compound & system & functional & remark & result \\
\hline
V_O near the a-SiO2/a-InGaZnO4 interface & 1.6 angstroms inside the SiO2 (amorphous) from interface 1 & HSE06 & one site in one model; one charge is only metastable; this method missed its lab check & thermodynamic transition level ε(+2/0) relative to the valence band maximum of amorphous InGaZnO4 3.17 eV \\
an O vacancy near the interface of amorphous Al2O3 on amorphous InGaZnO4 & 0.4 Å into the amorphous Al2O3 from interface 2 & r2SCAN & one site in one model; one charge is only metastable; includes a wider rearrangement of the stack; an unsure charge correction; a lower structure may be missing; the same calculation in HSE06 missed its lab check & thermodynamic transition level ε(+2/+1) relative to the valence band maximum of amorphous InGaZnO4 3.01 eV; thermodynamic transition level ε(+2/0) relative to the valence band maximum of amorphous InGaZnO4 2.34 eV \\